{"compound": "gaseous Te(SiMe3)Cl", "system": "name: chloro(trimethylsilyl)tellurium", "method": "ωB97M-V//ωB97X-D3(BJ)", "remark": "not checked against measurements", "vertical IP [eV]": 8.14, "first adiabatic ionization energy [eV]": 7.89, "vertical first electron affinity [eV]": 0.56, "EA_ad [eV]": 1.74, "vertical detachment energy (VDE) of the anion [eV]": 2.85}
{"compound": "gaseous i-C3F7I", "system": "name: heptafluoro-2-iodopropane", "method": "r2SCAN-D4//ωB97X-D3(BJ)", "remark": "this method's mean absolute error is over its lab check's limit", "vertical IP [eV]": 10.22}
{"compound": "gaseous BCl(OEt)", "system": "name: chloro(ethoxo)boron", "method": "PBE0-D3(BJ)//ωB97X-D3(BJ)", "remark": "not checked against measurements", "vertical IP [eV]": 8.30, "first adiabatic ionization energy [eV]": 6.50, "vertical first electron affinity [eV]": 0.26, "adiabatic electron affinity EA_ad (anion fragments into a weakly bound complex) [eV]": 0.83}
{"compound": "gaseous SeH(CF3)", "system": "name: hydrido(trifluoromethyl)selenium", "method": "r2SCAN-D4//ωB97X-D3(BJ)", "remark": "this method's mean absolute error is over its lab check's limit", "vertical IP [eV]": 10.09}
{"compound": "gaseous ZnCl(hmds)", "system": "name: (bis(trimethylsilyl)amido)chlorozinc", "method": "ωB97M-V//ωB97X-D3(BJ)", "remark": "not checked against measurements", "vertical IP [eV]": 8.77, "first adiabatic ionization energy [eV]": 8.31, "EA_ad [eV]": 0.73, "vertical detachment energy (VDE) of the anion [eV]": 2.15}
{"compound": "gaseous Al(CH2Ph)Cl2", "system": "name: (benzyl)dichloroaluminium", "method": "ωB97M-V//ωB97X-D3(BJ)", "vertical IP [eV]": 8.66, "first adiabatic ionization energy [eV]": 8.24}
{"compound": "gaseous BCl3(AsH3)", "system": "name: (arsine)trichloroboron", "method": "PBE0-D3(BJ)//ωB97X-D3(BJ)", "remark": "not checked against measurements", "vertical IP [eV]": 10.06, "adiabatic electron affinity EA_ad (anion fragments into a weakly bound complex) [eV]": 1.74, "anion VDE (anion is a weakly bound complex of fragments) [eV]": 4.80}
{"compound": "gaseous Hhfac", "system": "name: hexafluoroacetylacetone (enol)", "method": "PBE0-D3(BJ)//ωB97X-D3(BJ)", "vertical IP [eV]": 10.58, "first adiabatic ionization energy [eV]": 10.14}
{"compound": "gaseous ZrCl3(NC4H8)", "system": "name: trichloro(pyrrolidino)zirconium", "method": "PBE0-D3(BJ)//ωB97X-D3(BJ)", "remark": "not checked against measurements", "vertical IP [eV]": 8.89, "first adiabatic ionization energy [eV]": 8.09, "vertical first electron affinity [eV]": 0.45, "EA_ad [eV]": 1.00, "vertical detachment energy (VDE) of the anion [eV]": 1.61}
{"compound": "gaseous OsI", "system": "name: osmium monoiodide", "method": "ωB97M-V//ωB97X-D3(BJ)", "remark": "not checked against measurements; includes a large, rough spin-orbit shift; not a one-electron transition, so may not be a spectrum's first strong band", "vertical IP [eV]": 8.33}
{"compound": "gaseous TiHF2", "system": "name: difluorohydridotitanium", "method": "r2SCAN-D4//ωB97X-D3(BJ)", "remark": "not checked against measurements", "vertical IP [eV]": 9.12, "first adiabatic ionization energy [eV]": 8.72, "vertical first electron affinity [eV]": 0.91, "EA_ad [eV]": 1.06, "vertical detachment energy (VDE) of the anion [eV]": 1.36}
{"compound": "gaseous FeH(CO)2", "system": "name: dicarbonylhydridoiron", "method": "r2SCAN-D4//ωB97X-D3(BJ)", "remark": "not checked against measurements; a ground state's spin is unsure", "vertical IP [eV]": 8.23, "vertical first electron affinity [eV]": 1.61, "EA_ad [eV]": 2.19}
{"compound": "gaseous SiMe3(dmp)", "system": "name: (3-dimethylaminopropyl)trimethylsilane", "method": "r2SCAN-D4//ωB97X-D3(BJ)", "remark": "not checked against measurements", "vertical IP [eV]": 7.83, "adiabatic ionization energy (AIE) including structural rearrangement of the cation [eV]": 7.09}
{"compound": "gaseous SiF3(NiPr2)", "system": "name: (diisopropylamino)trifluorosilane", "method": "B2GP-PLYP-D3(BJ)//ωB97X-D3(BJ)", "remark": "not checked against measurements", "vertical IP [eV]": 8.99, "first adiabatic ionization energy [eV]": 8.47}
{"compound": "gaseous OsOCl", "system": "name: chlorooxoosmium", "method": "r2SCAN-D4//ωB97X-D3(BJ)", "remark": "not checked against measurements", "vertical IP [eV]": 9.18, "vertical first electron affinity [eV]": 1.86, "EA_ad [eV]": 2.23, "vertical detachment energy (VDE) of the anion [eV]": 2.81}
{"compound": "gaseous Ti(SiCl3)Cl3", "system": "name: trichloro(trichlorosilyl)titanium", "method": "ωB97M-V//ωB97X-D3(BJ)", "remark": "not checked against measurements", "vertical IP [eV]": 9.91, "adiabatic ionization energy (AIE) including structural rearrangement of the cation [eV]": 7.40, "vertical first electron affinity [eV]": 2.73, "EA_ad [eV]": 3.43, "vertical detachment energy (VDE) of the anion [eV]": 3.87}